First-principles data

formula, theory, remark, Cahill-Pohl minimum thermal conductivity at 300 K [W/(m K)], Cahill-Pohl minimum thermal conductivity at high temperature [W/(m K)], longitudinal speed of sound [km/s], transverse speed of sound [km/s]
amorphous Se45Ge30As25, r2SCAN+rVV10, a learned potential made the glass; its conductivities tend to be high, 0.33, 0.34, 2.64, 1.48
amorphous As0.3S0.7, r2SCAN+rVV10, a learned potential made the glass; its conductivities tend to be high, 0.31, 0.31, 2.44, 1.29
amorphous Ge36Te31Se17As16, r2SCAN+rVV10, a learned potential made the glass; its conductivities tend to be high, 0.31, 0.31, 2.55, 1.42
amorphous Sb39Ge8Te53, r2SCAN+rVV10, a learned potential made the glass; its conductivities tend to be high, 0.25, 0.25, 2.26, 1.25